DFT (LDA) run on Ga5AlP2Sb4 [C2] (remark: doubtful: it includes the strain energy of another functional's geometry) finished: energy of formation = -0.2 eV per atom
hybrid DFT (HSE06) run on SrAgAs [Immm, #71] finished: energy of formation = -0.7 eV per atom